r2SCAN+U+rVV10 gives AgCu5Br12 (P-1, no. 2) a Cu–Br nearest-neighbor distance of 2.42 Å and an Ag–Br nearest-neighbor distance of 2.58 Å.
r²SCAN predicts that Cu6Zn5Ga (Cmmm, no. 65) has a Cu–Zn nearest-neighbor distance of 2.52 Å and a Cu–Ga nearest-neighbor distance of 2.53 Å.
r²SCAN predicts that Th2Mn2Ge2C (C2/m) has a Mn–C nearest-neighbor distance of 1.94 Å, a Mn–Ge nearest-neighbor distance of 2.51 Å and a Th–C nearest-neighbor distance of 2.68 Å.
r²SCAN predicts that Ba4SrAg (P21/m, no. 11) has a Ba–Ag nearest-neighbor distance of 3.41 Å and a Ba–Sr nearest-neighbor distance of 4.10 Å.
r²SCAN gives AgSnGe2Se4 (Fmm2) a Ge–Se nearest-neighbor distance of 2.61 Å, a Sn–Se nearest-neighbor distance of 2.79 Å and an Ag–Se nearest-neighbor distance of 2.80 Å.
r²SCAN predicts that Pt4Cu3 (C2/m, no. 12) has a Pt–Cu nearest-neighbor distance of 2.56 Å.
r2SCAN+rVV10 predicts that RaCuS3 (P21) has a shortest S–S distance of 2.07 Å, a Cu–S nearest-neighbor distance of 2.25 Å and a Ra–S nearest-neighbor distance of 3.21 Å.
r2SCAN+rVV10 predicts that CsCl-type TmSb has a Tm–Sb nearest-neighbor distance of 3.23 Å.